At the r²SCAN level, an orthorhombic CaPtH₄(110) slab (space group Immm, no. 71) (film 12.0 angstroms in thickness) shows a surface formation energy of 0.36 J/m2.
According to HLE16, cubic IrAsTe (space group P2₁3, no. 198) has a strong-absorption onset (α = 10 μm⁻¹) of 1.329 eV, a R at 589 nm of 52.68 %, a RI at 589 nm of 5.178, an extinction coefficient at 589 nm of 2.366, a RI at 193 nm of 1.339 and an extinction coefficient at 193 nm of 2.419.
According to vdW-DF2, a tetragonal Ni₄Au₃(100) slab (space group I4/mmm, no. 139) (film 5.5 angstroms in thickness) has an average DOS within approximately ±0.2 eV of the Fermi level of 1.647 states/eV per atom, a degree of spin polarisation around E_F of -76.87 % and a highest spin moment of any atom of 0.676 μB.
At the LDA level, tetragonal BaMg₂Sn₂ (space group P4/nmm, no. 129) (remark: doubtful: it includes the strain energy of another functional's geometry) shows a formation energy from the elements of -0.54 eV/atom.
At the HSE06 level, a (110) film of La₃Zn₂Al (about 13 Å thick, with gallium in place of the outermost aluminum) shows a workfunction of 3.00 eV.
At the r²SCAN+D3(BJ)-ATM level, a neutral Se-on-Pd antisite in PdCu2Se4 (space group Imma) (28-atom cell) shows an average DOS within approximately ±0.4 eV of the Fermi level of 0.594 states/eV per atom.
According to HSEsol, a neutral S-on-Mo antisite (next to 5 S and 1 Se) in TiMo3S7Se (space group Pm) (24-atom cell) has an average DOS within approximately ±0.4 eV of the Fermi level of 0.237 states/eV per atom.
At the HSE06 level, a neutral missing aluminum atom in hexagonal ScGaAlN₃ (space group P6₃mc, no. 186) (36-atom cell, μ_i = μ_i(pure element)) (remark: doubtful: it includes the strain energy of another functional's geometry) shows an energy of formation of 8.57 eV.
At the BLYP level, Bi substituting for Te (site 1 of 4) in a sheet of Sb2STe2 (1 in 8) (remark: doubtful) shows a workfunction of 4.82 eV.
At the HSE06 level, a neutral S-on-Pd antisite (site 1 of 2) in SrPd2S4 (space group P21/m) (28-atom cell, from the pure elements) (remark: doubtful: it includes the strain energy of another functional's geometry) shows an energy of formation of 2.72 eV.
According to r²SCAN+D3(BJ), a neutral tellurium-on-titanium antisite (next to 6 Se) in monoclinic ZrTiSe₃Te (space group Pm, no. 6) (24 atoms per supercell) has an average DOS within approximately ±0.4 eV of the Fermi level of 0.246 states/eV per atom.
According to r²SCAN+rVV10, a trigonal Ca₂Au₆Sb(101̄0) slab (space group P3̄m1, no. 164) (film 5.5 angstroms in thickness) (remark: doubtful) has an average DOS within approximately ±0.2 eV of the Fermi level of 0.401 states/eV per atom.
According to GGA-PBEsol, an orthorhombic KNa₂P(010) slab (space group Pmmn, no. 59) (film 12.8 angstroms in thickness) has an IP of 2.66 eV.
At the HSE06 level, a tetragonal HfCuGe₂(101) slab (space group P4/nmm, no. 129) (film 10.4 angstroms in thickness) (remark: doubtful: it includes the strain energy of another functional's geometry) shows a surface formation energy of 1.73 J/m2.
At the r²SCAN level, AgAlSe2 (space group Pna21) shows a harmonic average of the effective mass of holes over crystal directions of 0.556 m_e.
At the GGA-PBEsol level, a rhombohedral NaCd₄As₃(112̄0) slab (space group R3̄m, no. 166) (film 8.9 angstroms in thickness) shows a workfunction of 4.41 eV.
At the r²SCAN level, monoclinic Hf₅SnSb₂ (space group C2/c, no. 15) shows an average DOS within approximately ±0.4 eV of the Fermi level of 0.655 states/eV per atom.
At the GGA-PBEsol level, an orthorhombic Ca₆Mg₅Al(001) slab (space group Immm, no. 71) (film 8.2 angstroms in thickness) shows an average DOS within approximately ±0.2 eV of the Fermi level of 0.909 states/eV per atom.
According to r²SCAN, a tetragonal MgAg₂GeTe₄(100) slab (space group I4̄2m, no. 121) (film 15.8 angstroms in thickness) has an IP of 5.72 eV.
According to r²SCAN, Zn substituting for Ga in Cu2InGaSe4 (space group I-42m) (1 in 4) has an a of 5.694 Å, a c of 11.41 Å, an average bond length at the dopant site (4 nearest neighbors) of 2.448 Å and a ΔV/V (per-atom volumes) of -0.143 %.
At the HSE06 level, CdHg4Zn3Te8 (space group Cmm2) shows a computed largest E_g near the Fermi energy of 0.821 eV and a computed energy gap between occupied and unoccupied states of 0.821 eV.
According to vdW-DF-cx, orthorhombic ScTiCo₄Ga₆ (space group Amm2, no. 38) (remark: doubtful: the average over energy may be far from the value at the Fermi level itself, and can even change the other way) has an average DOS within approximately ±0.4 eV of the Fermi level of 0.671 states/eV per atom.
At the r²SCAN+D3(BJ) level, a sheet of Mg2SeI2 (space group R-3m) (3 layers) shows an electron affinity (EA) of 3.23 eV.
At the HSE06 level, a neutral missing tantalum atom in tetragonal TaCuGe₂ (space group P4/nmm, no. 129) (32-atom cell, μ_i = μ_i(pure element)) (remark: doubtful: it includes the strain energy of another functional's geometry) shows an energy of formation of 2.02 eV.